Calculated properties

- WSi2C3 (P3m1), neutral C vacancy (next to 3 Si and 1 W), 24-atom cell, from the pure elements: r2SCAN formation energy E_f 2.23 eV
- Ga2SnTe (I-42d), (110) surface, 8.7 Å film: r2SCAN electron affinity χ 3.98 eV
- Ba5SnS6 (C2/m), neutral Ba interstitial, 36-atom cell, from the pure elements: SCAN+rVV10 (remark: doubtful: it includes the strain energy of another functional's geometry) formation energy E_f -0.68 eV
- KAs2 (C2/m): HSE06 minimum atomic pair distance r_min 2.444 angstrom
- FePt2Ni (P4/mmm): PBEsol average DOS within approximately ±0.4 eV of the Fermi level 0.944 states/eV per atom, near-EF spin polarization -51.60 %, highest spin magnetic moment among all atomic sites 3.179 Bohr magnetons
- FeF2, (001)-cut slab, about 10 Å thick, with Cl for the outermost F: PBEsol electron affinity χ 5.38 eV
- AgBC4N4 (P-43m), Cl-for-N substitution, 1 in 16: HSE06 theoretical largest Eg near the Fermi energy 2.504 eV, theoretical highest occupied to lowest unoccupied eigenvalue gap 2.504 eV
- Pb7S5Se2 (C2/m), Sn-for-Pb substitution (site 4 of 4), 1 in 21: r2SCAN+SOC (remark: doubtful: it includes the strain energy of another functional's geometry) substitution energy 0.32 eV
- Nb3NiS6 (P6322), Ga-for-Ni substitution, 1 in 4: r2SCAN substitution energy 0.14 eV
- CaAg2Ga (R-3m): r2SCAN theoretical band gap Eg 0.00 eV
- Zn2NBr (Pna21), (100) surface, 15.5 Å film: vdW-DF-cx ionisation energy 5.60 eV
- ZrRuAu2 (P4/mmm), neutral Zr on the Ru site, 32-atom cell, from the pure elements: PET-MAD-S 1.6 (machine-learned potential) formation energy E_f 0.36 eV
- Ru2Co5 (R-3m): PBEsol+DMFT maximum long-time d-shell magnetic moment in the paramagnetic phase 0.929 Bohr magnetons, maximum short-time (τ = 0) d-shell moment 1.671 Bohr magnetons, m*/m_band 2.263
- InGaSSe (C2/m), P substituting for S, 1 in 6: DD-RSH-CAM theoretical largest Eg near the Fermi energy 1.344 eV, theoretical highest occupied to lowest unoccupied eigenvalue gap 0.000 eV
- NbRu5Al4 (P4/mmm), (101) surface, 8.9 Å film: SG4 average DOS within approximately ±0.2 eV of the Fermi level 0.654 states/eV per atom
- Y6ZnTe2 (P-62m): HSE06 average DOS within approximately ±0.4 eV of the Fermi level 0.945 states/eV per atom
- TaMo3Se7Te (Cm), neutral Se vacancy (site 3 of 7), 24-atom cell, from the pure elements: mBEEF (remark: doubtful: it includes the strain energy of another functional's geometry) formation energy E_f 2.65 eV
- ordered In0.2Al0.8As0.4Sb0.6 (Cm): LDA CBM effective mass 0.07 mₑ
- ZrCu7Al5 (Cm), neutral Cu vacancy (site 2 of 3), 26-atom cell: r2SCAN mean outward relaxation of the nearest neighbours around the defect -0.025 angstrom, maximum host-atom displacement 0.082 angstrom
- Ti3In2, (10-11)-cut slab, about 8 Å thick ({411} on the underlying cubic axes), with Tl for the outermost In: HSE06 average DOS within approximately ±0.2 eV of the Fermi level 0.429 states/eV per atom, near-EF spin polarization -15.94 %, highest spin magnetic moment among all atomic sites 1.296 Bohr magnetons
- Co7PdNi2 (P3m1), Au-for-Ni substitution (site 1 of 2), 25% Au: r2SCAN average DOS within approximately ±0.4 eV of the Fermi level 0.758 states/eV per atom, near-EF spin polarization -64.09 %, M_tot per cell 28.38 Bohr magnetons, highest spin magnetic moment among all atomic sites 1.999 Bohr magnetons
- Cd2MnSbO6 (C2/m): HSE06 (remark: not the ground state) theoretical largest Eg near the Fermi energy 2.552 eV, theoretical highest occupied to lowest unoccupied eigenvalue gap 2.552 eV, highest spin magnetic moment among all atomic sites 3.521 Bohr magnetons
- stannite Cu2CdSnSe4 (I-42m), W substituting for Sn, 1 in 4: HSE12s theoretical largest Eg near the Fermi energy 0.687 eV, theoretical highest occupied to lowest unoccupied eigenvalue gap 0.687 eV, M_tot per cell 2 Bohr magnetons, highest spin magnetic moment among all atomic sites 1.353 Bohr magnetons [experiment: undoped Cu2CdSnSe4 (tetragonal, I-42m): band gap = 0.96 eV]
- Au5Zn2Al2 (C2/m), (001) surface, 10.4 Å film: r2SCAN average DOS within approximately ±0.2 eV of the Fermi level 0.240 states/eV per atom
- RuCuO4, (010)-cut slab, about 9 Å thick ({100} on the underlying tetragonal axes), with N for the outermost O: LDA theoretical band gap Eg 0.00 eV
- LaYPdCu (F-43m), (110) surface, 10.0 Å film: HSEsol+SOC (remark: doubtful) average DOS within approximately ±0.2 eV of the Fermi level 0.583 states/eV per atom
- Fe2Ge, (110)-cut slab, about 11 Å thick, with Co for the outermost Fe: HISS net magnetic moment μ 1.58 μB/atom
- YRuSi (P4/nmm), neutral Ru self-interstitial, 24-atom cell: r2SCAN+rVV10 average DOS within approximately ±0.4 eV of the Fermi level 0.575 states/eV per atom
- Mg2SiO4 (Cmc21), Pt-for-Si substitution, 1 in 10: r2SCAN lattice parameter a 2.788 angstrom, unit-cell edge length b 9.410 angstrom, unit-cell edge length c 9.425 angstrom, average of the 6 shortest interatomic distances from the doping site 2.009 angstrom, relative change in volume per atom 1.850 %
- Mg2CdZnS4 (Cm), (010) surface, 4.0 Å film: PBEsol ionisation energy 6.48 eV
- TaCu2 (P6/mmm), (11-20) surface, 10.5 Å film: r2SCAN average DOS within approximately ±0.2 eV of the Fermi level 0.731 states/eV per atom
- Ca4AgAuCu8As6 (I-42m): r2SCAN formation energy from the elements -0.54 eV atom⁻¹